DFT results

boron-doped Hf0.5Zr0.5O2 in the polar Pca2_1 phase, B on 6.25% of cation sites with compensating V_O on 1.56% of O sites, fully relaxed, one Hf15Zr15B2O63 special quasirandom structure (SQS), single-domain, x_1 along the long axis and x_3 along P, with P referenced to fluorite by LDA (remark: not checked against measurements; uncertain, as one strain is very soft) -> piezoelectric coefficient d33 -2.9 pm/V, piezoelectric coefficient d31 0.3 pm/V, piezoelectric coefficient d32 -2.0 pm/V, piezoelectric coefficient d15 0.7 pm/V, piezoelectric coefficient d24 9.6 pm/V